First-principles data

Crystal	Space group	Case	Method	Result	experiment
KLiZnTe2	I-4m2	neutral Li interstitial, 25-atom cell	LDA	computed largest eigenvalue gap in the neighborhood of the Fermi level 1.311 eV; computed energy gap between occupied and unoccupied states 0.000 eV	-
HgAg2SiS2Se2	C2, no. 5	Cl incorporated on the S sublattice (Cl_S), 1 of 8 replaced	HSE06	computed largest eigenvalue gap in the neighborhood of the Fermi level 0.944 eV; computed energy gap between occupied and unoccupied states 0.000 eV	-
Sn2CdMg3O8	C2/m, no. 12	neutral O vacancy defect (Vac_O) (next to 1 Cd, 1 Mg and 2 Sn), 28-atom simulation cell	HSE06	computed largest eigenvalue gap in the neighborhood of the Fermi level 1.925 eV; computed energy gap between occupied and unoccupied states 1.925 eV	-
CoBaP2O7	P-1, no. 2	N incorporated on the O sublattice (N_O) (site 2 of 7), 7.14% N-doped	B3PW91	computed largest eigenvalue gap in the neighborhood of the Fermi level 2.848 eV; computed energy gap between occupied and unoccupied states 2.848 eV; cell spin magnetic moment 7 μ_B; largest local spin magnetic moment μ_spin 2.937 μ_B	-
BiIn9Y6La3Te17	P1, no. 1	-	r²SCAN	computed largest eigenvalue gap in the neighborhood of the Fermi level 0.206 eV; computed energy gap between occupied and unoccupied states 0.000 eV	-
Ga3Al2PAs4	Cm	-	HSE06	computed largest eigenvalue gap in the neighborhood of the Fermi level 1.964 eV; computed energy gap between occupied and unoccupied states 1.964 eV	-
ZnS	Cm	C substituting for S (site 4 of 5), 1 in 20	HSE06	computed largest eigenvalue gap in the neighborhood of the Fermi level 2.202 eV; computed energy gap between occupied and unoccupied states 0.000 eV; cell spin magnetic moment 2 μ_B; largest local spin magnetic moment μ_spin 0.650 μ_B	undoped ZnS (zincblende, F-43m): band gap 3.66 eV (300 K, direct)
RuZrI6	P31m, no. 157	neutral Ru interstitial (Ru_i), 24-atom simulation cell	LDA	computed largest eigenvalue gap in the neighborhood of the Fermi level 0.404 eV; computed energy gap between occupied and unoccupied states 0.404 eV	-
Ba2RuH6	Fm-3m	neutral Ba vacancy, 36-atom cell	SCAN+rVV10	computed largest eigenvalue gap in the neighborhood of the Fermi level 1.908 eV; computed energy gap between occupied and unoccupied states 0.000 eV	-
HfSiO4	I4_1/amd, no. 141	Al incorporated on the Si sublattice (Al_Si), 25% Al-doped	HSE06	computed largest eigenvalue gap in the neighborhood of the Fermi level 6.562 eV; computed energy gap between occupied and unoccupied states 0.000 eV; cell spin magnetic moment 1 μ_B; largest local spin magnetic moment μ_spin 0.150 μ_B	undoped HfSiO4 (amorphous): band gap 6.0 eV
willemite-type Zn2GeO4	-	-	mBJ	computed largest eigenvalue gap in the neighborhood of the Fermi level 4.259 eV; computed energy gap between occupied and unoccupied states 4.259 eV	band gap 4.9 eV (300 K)
Al5Ga2As7	Cm, no. 8	neutral As interstitial (As_i), 42-atom simulation cell	HISS	computed largest eigenvalue gap in the neighborhood of the Fermi level 1.457 eV; computed energy gap between occupied and unoccupied states 1.457 eV; cell spin magnetic moment 1 μ_B; largest local spin magnetic moment μ_spin 0.349 μ_B	-